[r2SCAN meta-GGA] Sc4Zr3Ge2N10 (P-3m1): energy of formation = -1.57 eV per atom
[Boltzmann equation in PET-MAD, on a structure that the potential relaxed and DFT didn't] gold gallium telluride (AuGaTe2) (#72), temperature: 300: mean lattice thermal conductivity at 300 K by the Boltzmann equation in a learned potential = 1.48 W/(m K), lattice thermal conductivity in its best direction at 300 K by the Boltzmann equation in a learned potential = 2.17 W/(m K), lattice thermal conductivity in its worst direction at 300 K by the Boltzmann equation in a learned potential = 0.34 W/(m K), ratio of the best direction's lattice thermal conductivity to the worst's at 300 K by the Boltzmann equation in a learned potential = 6.42, mean lattice thermal conductivity with one isotope of each element at 300 K by the Boltzmann equation in a learned potential = 1.50 W/(m K), mean width of the phonons, as a share of their frequency, at 300 K by the Boltzmann equation in a learned potential = 4.78 %
[DFT (PBEsol)] zirconium ruthenium boride (Zr2Ru6B) (#225), (211) face: surface energy = 2.90 J/m²
[Boltzmann equation in the hybrid HSE06, with Zn's mass set to 24.3] magnesium zinc tin oxide (MgZnSn3O8) (#186), temperature: 300, mass of: Zn, mass: 24.3: mean lattice thermal conductivity at 300 K by the Boltzmann equation in HSE06, with one element's mass changed = 13.19 W/(m K), lattice thermal conductivity in its best direction at 300 K by the Boltzmann equation in HSE06, with one element's mass changed = 15.80 W/(m K), lattice thermal conductivity in its worst direction at 300 K by the Boltzmann equation in HSE06, with one element's mass changed = 7.97 W/(m K), ratio of the best direction's lattice thermal conductivity to the worst's at 300 K by the Boltzmann equation in HSE06, with one element's mass changed = 1.98, mean lattice thermal conductivity with one isotope of each element at 300 K by the Boltzmann equation in HSE06, with one element's mass changed = 13.62 W/(m K), mean width of the phonons, as a share of their frequency, at 300 K by the Boltzmann equation in HSE06, with one element's mass changed = 1.31 %